Calculated properties

## o-HfO2 (#29), Zr(Hf)-Zr(Hf) pair, charge -1, spin 1/2, about C1 symmetry, nucleus: Zr with 7 O at 2.08 to 2.27 Å, part of the defect and with the most spin
HSE06 results
remark: hardly checked against measurements for such a metal; the electron may be partly the host's own; the orbital term is left out, and may be large; the isotropic part lacks core polarization
axial hyperfine parameter b of ⁹¹Zr (defined by A∥ = a + 2b): -12.5 MHz

## Te on Si's site near the interface of pseudomorphic Si0.75Ge0.25 on Si(001), 2.0 Å into the Si from interface 1, at a site bonded to 4 Si, Fermi level at the VBM of Si0.75Ge0.25, against trigonal Te and Si
r²SCAN results
remark: one site in one model; not checked against measurements
formation energy for a defect charge of +2: 1.61 eV
formation energy for a defect charge of +1: 1.80 eV
formation energy for a defect charge of 0: 2.23 eV

## zinc-blende GaP (F-43m), O on P's site next to Zn on Ga's site, charge -1, spin 1/2, about Cs symmetry, nucleus: O with 2 Ga at 1.94 Å and 1 Zn at 2.12 Å, part of the defect, 2.75 Å from the atom with the most spin
HSE06 results
remark: this charge is never the stable one
p-orbital spin population in the atom's PAW sphere: 0.038 electrons

## wurtzite AlN, point defect Re(Al), spin-polarized, total moment 1 μB at charge state +1 and 0 μB at charge state 0
r²SCAN results
mass-weighted structural difference ΔQ = (Σ m_i ΔR_i²)^½ between charge states +1 and 0: 1.99 amu^½ Å
largest single-atom relaxation between charge states +1 and 0: 0.13 Å